crystal & space group & case & method & remark & result \\
\hline
monoclinic Al$_6$P$_3$AsSb$_2$ & Pm, #6 & - & DFT (PBEsol) & - & mean atomic volume 23.5 A^3/atom \\
tetragonal BaSrTi$_2$O$_6$ & P4/mmm, #123 & -0.5% [001] uniaxial strain & DFT (PBEsol) & - & a-axis length 3.942 Å; cell parameter along the c axis 7.829 Å; crystal density 5.688 g cm⁻³; average distance from each atom to its closest neighbor 2.116 Å; shortest Sr nearest-neighbour distance 2.732 Å; maximum distance from Sr to its first-shell neighbors 2.787 Å \\
rhombohedral Ga$_3$Al$_2$N$_3$As$_2$ & R3m, #160 & - & AM05 & - & formation energy -0.35 eV atom⁻¹ \\
tetragonal Ba$_3$ZrTi$_2$O$_9$ & P4/mmm, #123 & strained +3% in shear between [110] and [001] & rigid-ion Morse (force field) & - & strain energy 4.176 meV/atom; τ 3.295 GPa \\
tetragonal FeNiO$_2$ & P4/mmm, #123 & - & DFT (PBE) & - & formation energy -0.70 eV atom⁻¹ \\
rhombohedral PbHgS$_2$ & R3m, #160 & - & GW (G0W0@PBE) & - & calculated bandgap energy 1.21 eV \\
tetragonal B$_2$S$_2$Te & I4$_1$md, #109 & - & PET-MAD-S 1.6 (machine-learned potential) & - & elastic constant C$_{44}$ 64.78 GPa; isotropic Poisson ratio (VRH) 0.154; speed of sound (longitudinal, polycrystalline) 6.175 km/s; v$_t$ (polycrystal) 3.947 km/s; Debye temperature from elastic constants 502.1 K \\
Y3LuSi6N8O6 & Cm & - & r2SCAN meta-GGA & doubtful: it includes the strain energy of another functional's geometry & formation energy -2.37 eV atom⁻¹ \\